Calculated properties

compound  space group  method  electron density of states mass [m_e]  effective density of conduction states at 300 K [per cm³]  distance to the next conduction band [eV]  hole mass [m_e]  hole density of states mass [m_e]  effective density of valence states at 300 K [per cm³]
KNaZnTe$_{2}$  C2/c  r2SCAN+rVV10  0.27  3.5e+18  0.40  1.1  1.1  2.8e+19
SrSiS$_{3}$  P2$_{1}$/c  r2SCAN+rVV10  2.6  1.1e+20  0.00  4.2  5.5  3.2e+20